r²SCAN ΔSCF on r²SCAN+rVV10 geometries run on InGaZnO4 (amorphous, bare surface), C atom (bonded to H, O and 2 C) of intact adsorbed iPrOH, adsorption density 0.86 nm⁻² (remark: its lab check passed, but had no case like this; one small patch, and a learned potential made the glass) finished: C 1s XPS peak position on a binding-energy scale zeroed at the adsorbate-free surface's vacuum level and calibrated with one measured line = 292.61 eV
scalar-relativistic CCSD(T) run on an isolated pair of neutral Cu and As atoms, lowest electronic state found, relative to the separate atoms (remark: not checked against measurements) finished: pair interaction energy at an interatomic distance of 2 Å = -1.598 eV
rev-vdW-DF2 run on adsorbed cyclic CH(CH2CH3)CH2CH2CH2CH2 on the CoSi2(110) surface exposing both Co and Si (remark: this method missed its lab check) finished: surface binding energy of the adsorbate, Eb (negative if bound) = -0.69 eV, formation energy relative to CH4(g) and H2(g) = 3.95 eV
transition-state theory on optB88-vdW//r²SCAN+rVV10 run on amorphous Si3N4 with 4.3 NH2 and 4.3 NH per nm², reaction N-H* + MoO2Cl2 → N-MoO2Cl* + HCl at a full inhibitor layer of 2,2,6,6-tetramethyl-3,5-heptanedione (enol) (bound by Hthd + NH2* → C11H19O2* + NH3; 1.7 per nm²), less one molecule per cell,, 1.16 nm² cell, gas at 10 Pa (remark: not checked against measurements; its edge-sharing tetrahedra may be unusually reactive; one patch of a glass that a learned potential made; the reference layer relaxed to a lower form; the slab has a lower form; with estimated vibrations) finished: Ea(from adsorbed state, 400 °C) in the Arrhenius rate law = 1.06 eV, log k (base 10, k in s⁻¹) for the surface reaction from the adsorbed state at 400 °C = 5.3, decadic logarithm of the reverse reaction rate constant, k in s⁻¹, at 400 °C = 10.1, kB T² d ln k_des/dT for the gaseous product at 400 °C = 0.44 eV, common logarithm of k_des in s⁻¹ for the volatile product at 400 °C = 11.8, log10 of the reactive sticking probability at 400 °C = -3.0
r²SCAN+rVV10//rev-vdW-DF2 run on adsorbed TiCl4 on N/Ti-terminated TiN(100) (remark: the same calculation in rev-vdW-DF2 missed its lab check on binding energies) finished: harmonic Gibbs free energy of adsorption at 10 Pa and 200 °C = -2.96 eV, harmonic Gibbs free energy of adsorption at 10 Pa and 300 °C = -2.67 eV, harmonic Gibbs free energy of adsorption at 10 Pa and 400 °C = -2.39 eV
LC-ωPBE-D3(BJ)/SMD//B3LYP-D4 with no outer waters run on formation of [MoO3(C9H6NO)(OH)]²⁻ from [MoO4]²⁻ and C9H7NO in aqueous solution, ligand, in any protonation state: 8-hydroxyquinolinate (remark: not checked against measurements, and ωB97M-V/SMD's mean absolute error on binding constants is 8.1 log units) finished: log Keq at 25 °C = -6.4
CCSD(T)//PBE0-D3(BJ) run on gas-phase reaction BMe2(OEt) → BMe2(OH) + C2H4 (remark: not checked against measurements) finished: ΔH_298K for the reaction = 53.9 kJ mol⁻¹
harmonic transition-state theory on optB88-vdW//rev-vdW-DF2 run on the reaction Ta(Cp)* → Ta(cyclo[CCHCHCHCH])* + H* on Si-terminated TaSi2(10-12) (remark: the same calculation in rev-vdW-DF2 missed its lab check on barriers) finished: log10 of the forward rate coefficient in s⁻¹ at 200 °C = -5.3, log10 of the forward rate coefficient in s⁻¹ at 300 °C = -2.2, log10 of the forward rate coefficient in s⁻¹ at 400 °C = -0.1, log₁₀(k_−1/s⁻¹), reverse step, per site with θ = 1 for each reacting adsorbate, T = 300 °C = 0.0